{"compound": "WPdSi", "space_group": "Cm, monoclinic", "method": "DFT-r2SCAN", "mean distance d_avg of the 10 nearest atoms from the Pd site [angstrom]": 2.746}